First-principles data

## SrAu2ZnGa2 (space group P-3m1)
DFT (r2SCAN) results
reflectivity at 450 nm: 56 %
reflectivity at 550 nm: 65 %
reflectivity at 633 nm: 64 %
reflectivity at 650 nm: 63 %

## K3Sc3US8 (space group R-3m)
r2SCAN+rVV10 results
electron occupation of the 3p subshell per sulfur atom: 4.8
occupied S 3p band center relative to the valence band maximum: -2.94 eV

## Ba4SrSn5O15 (space group P4/mmm)
DFT (r2SCAN) results
Vzz(Sr): -0.17 ×10²¹ V/m²
EFG asymmetry parameter η at the Sr site: 0.00
absolute value of the nuclear quadrupole coupling constant of strontium: 1.26 MHz
highest ν_NQR(Sr): 0.209 MHz

## La3CoSn3 (space group C2/m)
DFT (r2SCAN) results
formation energy per atom: -0.70 eV per atom

## RhPt7Bi2Sb2 (space group I4/mmm)
DFT (r2SCAN) results
formation energy per atom: -0.23 eV per atom

## Pd5Sn (space group Cmme)
DFT (r2SCAN) results
Fermi-level density of states: 0.48 per eV per atom

## Cu3Zn3Te2O12 (space group I213)
DFT (r2SCAN) results
total magnetic moment per atom: 0.00 Bohr magnetons per atom

## MnPdTeO6 (space group P-31c)
r2SCAN+U results
Bader volume averaged over Mn sites: 10.1 Å³
Bader volume averaged over Pd sites: 10.9 Å³
Bader volume averaged over Te sites: 8.7 Å³
Bader volume averaged over O sites: 12.5 Å³

## Ag2Mg3F8 (space group C2/m)
DFT (r2SCAN) results
average volume per atom: 13.4 Å³/atom

## LiTlSnF4 (space group P2_1/m)
DFT (r2SCAN) results
energy offset between the first and second valence bands: 0.98 eV

## K6TeO6 (space group R-3)
r2SCAN + spin-orbit coupling results
SOC-corrected r2SCAN band gap: 2.35 eV

## Ba2ZnGe3 (space group P6_3/mmc)
DFT (r2SCAN) results
B0: 47 GPa